1. a layer of atomic F on the Co/Si-terminated CoSi(100) surface, 5.1 F atoms/nm²: BEEF-vdW on rescaled rev-vdW-DF2 geometries (remark: the same calculation in rev-vdW-DF2 missed its lab check on pure metals; the clean slab may be magnetic) mean adsorption energy per F atom (F taken from gaseous HF minus ½ H2, negative if exothermic) -1.09 eV
2. a layer of atomic F on the Al-terminated Al3Ti(110) surface, 5.7 F atoms/nm²: RPBE on rescaled rev-vdW-DF2 geometries (remark: the same calculation in rev-vdW-DF2 missed its lab check on pure metals) mean adsorption energy per F atom (F taken from gaseous HF minus ½ H2, negative if exothermic) -1.29 eV